First-principles data

compound; symmetry; case; method; MLIP activation barrier E_a for H2 dissociation from the gas phase at MLIP-optimized geometries [eV]; ΔE‡(H2* dissociation, MLIP//MLIP) [eV]
Ti4Sn3C2; P-6m2; (0001) facet; PET-MAD (on structures that it relaxed, not DFT); 1.00; 1.14
Ti5Sn3C3; R3m; (0001) facet; PET-MAD (on structures that it relaxed, not DFT); 1.00; 1.12